Calculations on InLiF4 in R-3m, No. 166 with PBE (remark: without LO-TO splitting) yield a highest phonon wavenumber at q = 0 (without LO–TO splitting) of 472 1/cm.

With LDA, we obtain for CdHgSeTe in P3m1, No. 156 (cell parameters taken from HgZnSeTe) (remark: without LO-TO splitting) a highest phonon wavenumber at q = 0 (without LO–TO splitting) of 215 1/cm.

With MACE-MPA-0 (machine-learned potential), we obtain for SnPbLi2 in P4/mmm, No. 123 (ε = +3% along [110], all other strain components zero) (remark: without LO-TO splitting) a highest phonon wavenumber at q = 0 (without LO–TO splitting) of 261 1/cm.

Calculations on TaPO in P21/c, No. 14 with MACE-MPA-0 (machine-learned potential) (remark: without LO-TO splitting) yield a highest phonon wavenumber at q = 0 (without LO–TO splitting) of 420 1/cm.

With MACE-MPA-0 (machine-learned potential), we obtain for PdNi3Si4 in Pm (remark: without LO-TO splitting) a highest phonon wavenumber at q = 0 (without LO–TO splitting) of 374 1/cm.

Calculations on Ga2TlAs3 in I-4m2, No. 119 with PET-OMat-S (machine-learned potential) (remark: without LO-TO splitting) yield a highest phonon wavenumber at q = 0 (without LO–TO splitting) of 237 1/cm.

Calculations on GaScGeO in R-3m, No. 166 with MACE-MPA-0 (machine-learned potential) (remark: doubtful: it relaxed to a cell whose proportions differ from the given one's by over 8%; without LO-TO splitting) yield a highest phonon wavenumber at q = 0 (without LO–TO splitting) of 584 1/cm.

With PET-OMat-S (machine-learned potential), we obtain for AgO in P42/mmc, No. 131 (+0.75% biaxial strain parallel to (001)) (remark: without LO-TO splitting) a highest phonon wavenumber at q = 0 (without LO–TO splitting) of 426 1/cm.